Calculated properties

Li adatom on free-standing single-layer hexagonal BN with a four-atom vacancy (one N plus its three nearest neighbours) whose 6 rim atoms are singly H-terminated, as adsorbed, periodic sheet model with 74 atoms by HSE06+rVV10 on r2SCAN+rVV10 geometries -> highest occupied level relative to vacuum on the atom side -3.16 eV, E_LUMO vs. vacuum level on the side with the atom -1.84 eV
one Al atom on free-standing monolayer 1H-WSe2 with two Se vacancies, one in each face and as close as they can be, where it lands, in a periodic sheet of 79 atoms by r2SCAN+rVV10 -> highest occupied level relative to vacuum on the atom side -4.96 eV, E_LUMO vs. vacuum level on the side with the atom -4.29 eV
Ca/1H-MoSe2 monolayer with one upper-face Se monovacancy (one Ca atom, no substrate), at its adsorption site for approach from above, sheet supercell of 80 atoms by r2SCAN+rVV10 -> highest occupied level relative to vacuum on the atom side -4.69 eV, E_LUMO vs. vacuum level on the side with the atom -3.81 eV
single Co atom on Se-deficient freestanding monolayer 1T-PtSe2, one Se atom removed from the top surface, at its adsorption site for approach from above, sheet supercell of 47 atoms by HSE06+rVV10 on r2SCAN+rVV10 geometries -> highest occupied level relative to vacuum on the atom side -5.89 eV, E_LUMO vs. vacuum level on the side with the atom -4.40 eV
one Na atom on free-standing monolayer h-BN with a four-atom hole (one B and its three neighbours), where it lands, in a periodic sheet of 68 atoms by r2SCAN+rVV10 -> highest occupied level relative to vacuum on the atom side -2.47 eV, E_LUMO vs. vacuum level on the side with the atom -2.07 eV
Bi adatom on free-standing 1L 1H-MoS2 with a V_Mo + 3V_S defect complex of adjacent sites, cut from the upper face, at its adsorption site for approach from above, sheet supercell of 77 atoms by HSE06+rVV10 on r2SCAN+rVV10 geometries -> highest occupied level relative to vacuum on the atom side -5.90 eV, E_LUMO vs. vacuum level on the side with the atom -4.96 eV
single Ta adatom on freestanding 1H-MoS2 monolayer with a vertical O_S + O_S substitutional pair, as adsorbed, periodic sheet model with 81 atoms by r2SCAN+rVV10 -> highest occupied level relative to vacuum on the atom side -4.69 eV, E_LUMO vs. vacuum level on the side with the atom -4.30 eV
single Na atom on a free-standing 1H-MoS2 sheet one layer thick, with one S vacancy on its upper face, stretched 4% biaxially, at its adsorption site for approach from above, sheet supercell of 80 atoms by HSE06+rVV10 on r2SCAN+rVV10 geometries -> highest occupied level relative to vacuum on the atom side -5.73 eV, E_LUMO vs. vacuum level on the side with the atom -4.57 eV